At the ωB97X-D3(BJ) level, the gas-phase protolysis WCl5I + HI → WCl4I2 + HCl shows a ΔS‡(298 K, 1 bar) relative to separated reactants on the singlet surface of -148.7 J/(mol K) and a ZPE contribution to ΔH‡ relative to the separated reactants on the singlet surface of 0.5 kJ mol⁻¹.
At the ωB97X-D3(BJ) level, the gas-phase proton-transfer reaction GaHF₂ + H₂ → GaH₂F + HF shows a ΔS‡(298 K, 1 bar) relative to separated reactants on the singlet surface of -109.8 J/(mol K) and a ZPE contribution to ΔH‡ relative to the separated reactants on the singlet surface of 10.8 kJ mol⁻¹.
At the ωB97X-D3(BJ) level, the gas-phase silylation HfCl4 + Si2Cl6 → Hf(SiCl3)Cl3 + SiCl4 shows a ΔS‡(298 K, 1 bar) relative to separated reactants on the singlet surface of -187.3 J/(mol K) and a ZPE contribution to ΔH‡ relative to the separated reactants on the singlet surface of 2.8 kJ mol⁻¹.
According to ωB97X-D3(BJ), the gas-phase protolysis MnCp2 + CH3CH2OH → Mn(CH3CH2O)Cp + CpH (remark: a ground state's spin is unsure) has an activation entropy at 298 K and 1 bar (from separated reactants, sextet path) of -167.9 J/(mol K) and a zero-point contribution to the activation enthalpy (from separated reactants, sextet path) of -9.0 kJ/mol.
According to ωB97X-D3(BJ), the gas-phase oxidative addition of SiH₂Cl₂ to IrCl(CO)₃ to form IrH(SiHCl₂)Cl(CO)₃ has a ΔS‡(298 K, 1 bar) relative to separated reactants on the singlet surface of -173.3 J/(mol K) and a ZPE contribution to ΔH‡ relative to the separated reactants on the singlet surface of 1.6 kJ mol⁻¹.
At the ωB97X-D3(BJ) level, the gas-phase proton-transfer reaction MoOCl₃I + HI → MoOCl₂I₂ + HCl shows a ΔS‡(298 K, 1 bar) relative to separated reactants on the singlet surface of -159.4 J/(mol K) and a ZPE contribution to ΔH‡ relative to the separated reactants on the singlet surface of 0.1 kJ mol⁻¹.
At the ωB97X-D3(BJ) level, the gas-phase abstraction Rh(EtCp)(CO)2 + Cl → Rh(cyclo[C(CH2CH2)CHCHCHCH])(CO)2 + HCl shows an activation entropy at 298 K and 1 bar relative to the separated reactants on the doublet surface of -122.3 J/(mol K) and a zero-point vibrational energy contribution to the enthalpy of activation from separated reactants along the doublet path of -19.6 kJ mol⁻¹.
According to ωB97X-D3(BJ), the gas-phase abstraction reaction of GeCl₄ with GeH₃ to give GeCl₃ and GeH₃Cl has an activation entropy at 298 K and 1 bar relative to the separated reactants on the doublet surface of -118.2 J/(mol K) and a zero-point vibrational energy contribution to the enthalpy of activation from separated reactants along the doublet path of 2.4 kJ mol⁻¹.
According to ωB97X-D3(BJ), the gas-phase ligand exchange HfHF3 + SiH4 → HfH2F2 + SiH3F has a ΔS‡(298 K, 1 bar) relative to separated reactants on the singlet surface of -145.5 J/(mol K) and a ZPE contribution to ΔH‡ relative to the separated reactants on the singlet surface of 9.9 kJ mol⁻¹.
At the ωB97X-D3(BJ) level, the gas-phase abstraction Mo((CH3)3CN)2Cl2 + H → Mo((CH3)3CN)2Cl + HCl shows an activation entropy at 298 K and 1 bar relative to the separated reactants on the doublet surface of -96.7 J/(mol K) and a zero-point vibrational energy contribution to the enthalpy of activation from separated reactants along the doublet path of 11.8 kJ mol⁻¹.
According to ωB97X-D3(BJ), the gas-phase protolysis MoHCp2I + HI → MoCp2I2 + H2 has a ΔS‡(298 K, 1 bar) relative to separated reactants on the singlet surface of -134.0 J/(mol K) and a ZPE contribution to ΔH‡ relative to the separated reactants on the singlet surface of 1.0 kJ mol⁻¹.
According to ωB97X-D3(BJ), the gas-phase protolysis Mo((CH3)3CN)2(N(CH3)2)2 + CH3OH → Mo((CH3)3CN)2(N(CH3)2)(CH3O) + HN(CH3)2 has a ΔS‡(298 K, 1 bar) relative to separated reactants on the singlet surface of -199.3 J/(mol K) and a ZPE contribution to ΔH‡ relative to the separated reactants on the singlet surface of -0.5 kJ mol⁻¹.
At the ωB97X-D3(BJ) level, the gas-phase oxygen transfer Ir(Me-amd)(CO) + N2O → IrO(Me-amd)(CO) + N2 (Me-amd: N,N'-dimethylacetamidinate) shows a ΔS‡(298 K, 1 bar) relative to separated reactants on the singlet surface of -171.8 J/(mol K) and a ZPE contribution to ΔH‡ relative to the separated reactants on the singlet surface of -1.5 kJ mol⁻¹.
According to ωB97X-D3(BJ), the gas-phase reaction of MoO₂Cl₂ with CH₃C(O)OH giving MoO₂(CH₃C(O)O)Cl and HCl has a ΔS‡(298 K, 1 bar) relative to separated reactants on the singlet surface of -174.9 J/(mol K) and a ZPE contribution to ΔH‡ relative to the separated reactants on the singlet surface of -7.0 kJ mol⁻¹.